{"compound": "Cu2CdSiSSe3", "space_group": "Cm, monoclinic", "system": "+1.6% [100] uniaxial strain, lateral dimensions fixed", "method": "TM", "uniaxial stress (tension positive) [GPa]": 1.748}